Calculated properties

At the PBEsol with a finer k-mesh on r²SCAN+rVV10 geometries level, a polar Pca2_1 Hf0.5Zr0.5O2(001) slab between the N faces of two TiN(111) electrodes shorted together (8 cation planes thick, ordered alloy, rock-salt TiN strained to fit the film, abrupt single-domain model, polarization counted from cubic fluorite, with 1/2 H added for each outermost cation at its top interface, polarized toward the top interface) (remark: the same calculation in HSE06 missed its lab check; an electrode reconstructed) shows an electron barrier (interface that the polarization points away from) of 2.34 eV, an electron barrier (interface that the polarization points toward) of 3.58 eV, a hole barrier (interface that the polarization points away from) of 1.73 eV and a hole barrier (interface that the polarization points toward) of 0.49 eV.
According to TASK on r²SCAN+rVV10 geometries, the short-circuited Rh/o-Hf0.5Zr0.5O2/Rh heterostructure (polar Pca2_1 phase, all layers (111)-oriented) (6 cation planes thick, ordered alloy, fcc Rh strained to fit the film, abrupt single-domain model, polarization counted from cubic fluorite, with 1 O removed for each outermost cation at its top interface, polarized away from the top interface) (remark: the same calculation in HSE06 missed its lab check) has an electron barrier (interface that the polarization points away from) of 1.95 eV, an electron barrier (interface that the polarization points toward) of 2.50 eV, a hole barrier (interface that the polarization points away from) of 3.37 eV and a hole barrier (interface that the polarization points toward) of 2.82 eV.
According to TASK on r²SCAN+rVV10 geometries, a shorted metal-ferroelectric-metal structure of Pca2_1 Hf0.5Zr0.5O2(001) with W(110) as top and bottom electrodes (8 cation planes thick, ordered alloy, bcc W strained to fit the film, abrupt single-domain model, polarization counted from cubic fluorite, with Nb in place of the metal of the electrode's first plane at its top interface, polarized toward the top interface) (remark: the same calculation in HSE06 missed its lab check) has an electron barrier (interface that the polarization points away from) of 1.76 eV, an electron barrier (interface that the polarization points toward) of 1.45 eV, a hole barrier (interface that the polarization points away from) of 3.59 eV and a hole barrier (interface that the polarization points toward) of 3.91 eV.
According to PBEsol with a finer k-mesh on r²SCAN+rVV10 geometries, a shorted capacitor of tetragonal (P4mm) PbZr0.5Ti0.5O3 (001) between Rh-ended RhAl(001) electrodes (17 cation planes thick, ending in PbO, ordered alloy, CsCl-type RhAl strained to fit the film, abrupt single-domain model) (remark: the same calculation in HSE06 missed its lab check; the electrode is strained by up to 5.2%) has an electron barrier (interface that the polarization points away from) of 1.26 eV, an electron barrier (interface that the polarization points toward) of 0.80 eV, a hole barrier (interface that the polarization points away from) of 1.14 eV and a hole barrier (interface that the polarization points toward) of 1.60 eV.
At the LDA on r²SCAN+rVV10 geometries level, a RuAl(110)/FE-Hf0.5Zr0.5O2(001) (Pca2_1)/RuAl(110) junction at zero bias (short circuit) (8 cation planes thick, ordered alloy, CsCl-type RuAl strained to fit the film, abrupt single-domain model, polarization counted from cubic fluorite, with 1/2 O removed and 1/2 N added for each outermost cation at its top interface, polarized toward the top interface) (remark: the same calculation in HSE06 missed its lab check) shows an electron barrier (interface that the polarization points away from) of 1.32 eV, an electron barrier (interface that the polarization points toward) of 1.36 eV, a hole barrier (interface that the polarization points away from) of 2.67 eV and a hole barrier (interface that the polarization points toward) of 2.63 eV.
According to LDA on r²SCAN+rVV10 geometries, a polar Pca2_1 Hf0.5Zr0.5O2(001) slab between the Ta faces of two TaN(111) electrodes shorted together (8 cation planes thick, ordered alloy, rock-salt TaN strained to fit the film, abrupt single-domain model, polarization counted from cubic fluorite, with 1/2 H added for each outermost cation at its top interface, polarized away from the top interface) (remark: the same calculation in HSE06 missed its lab check) has an electron barrier (interface that the polarization points away from) of 0.71 eV, an electron barrier (interface that the polarization points toward) of 1.54 eV, a hole barrier (interface that the polarization points away from) of 3.30 eV and a hole barrier (interface that the polarization points toward) of 2.47 eV.
At the HSE06 band edges on the r²SCAN+rVV10 line-up level, a shorted capacitor of tetragonal (P42/nmc) ZrO2 (100) between Ta-ended TaN(111) electrodes (8 cation planes thick, clamped to the polar phase's lattice, pseudocubic indices, fourfold axis in the plane along the polar phase's long axis, rock-salt TaN strained to fit the film, abrupt single-domain model) (remark: this method missed its lab check; an electrode reconstructed) shows an electron barrier (mean of both interfaces) of 0.94 eV and a hole barrier (mean of both interfaces) of 4.82 eV.
At the PBEsol on r²SCAN+rVV10 geometries level, the short-circuited Pt/o-Hf0.5Zr0.5O2/Pt heterostructure (polar Pca2_1 phase, all layers (111)-oriented) (6 cation planes thick, ordered alloy, fcc Pt strained to fit the film, abrupt single-domain model, polarization counted from cubic fluorite, with Al in place of all the outermost cations and 1/2 O removed for each outermost cation at its top interface, polarized toward the top interface) (remark: the same calculation in HSE06 missed its lab check; an electrode reconstructed) shows an electron barrier (interface that the polarization points away from) of 2.13 eV, an electron barrier (interface that the polarization points toward) of 2.56 eV, a hole barrier (interface that the polarization points away from) of 1.90 eV and a hole barrier (interface that the polarization points toward) of 1.48 eV.